First-principles data

| crystal | system | functional | remark | segregation energy relative to a substitutional site in bulk CoSi (negative = favorable segregation) [eV] |
|---|---|---|---|---|
| Al substituting for Co at the coincidence interface of B20 CoSi(001) with N-terminated TiN(111) | most compressed Co site substituted (one solute per 1.15 nm²), 6:15 commensurate cells, misorientation 0°, TiN strains 1.5% and -2.4% | r²SCAN | not checked against measurements; an idealized interface, with no sites tried inside the TiN; r2SCAN probably overstates its magnetism; may not be fully relaxed; the host has moments that may be an artifact; the interface was relaxed in a higher electronic state; the solute relaxes over 1 Å off that site | -2.12 |